Compound, Symmetry, Case, Method, Remark, Result
Hf4Zr3Sn, Pmm2, "under uniaxial strain of -1.5% in the [010] direction, other dimensions fixed", DFT (PBEsol), -, DOS near E_F (about ±0.2 eV) 0.878 states/eV per atom; E_strained − E_unstrained 2.867 meV/atom; axial stress under uniaxial loading (tensile positive) -3.008 GPa
LaB2, I4/mmm, fixed LaC2 cell, DFT (PBEsol), without LO-TO splitting, highest Γ-point phonon frequency 1115 cm-1
cotunnite-type magnesium hydride, -, -, PBE0@PBE, -, calculated band gap 3.52 eV
PtCuAl2, P4/mmm, -, DFT (PBEsol), -, ΔH_f -0.59 eV/atom
InGa4P4Sb, R3m, -0.5% axial strain in the [0001] direction, DFT (PBEsol), -, calculated band gap 0.00 eV
Ag3LiS2, Ibam, -0.75% axial strain in the [100] direction, vdW-DF, -, volume per atom 23.6 Å3/atom
rocksalt silver monofluoride, -, under biaxial strain of +2.25% in the (001) plane, DFT (PBE), -, E_strained − E_unstrained 1.587 meV/atom; average in-plane stress (tensile positive) 0.750 GPa
Mg4SiGe, P4/mmm, +1.5% uniaxial strain along [100], PET-MAD-S 1.6+D3(BJ) (machine-learned potential), -, E_strained − E_unstrained 1.599 meV/atom; axial stress under uniaxial loading (tensile positive) 1.650 GPa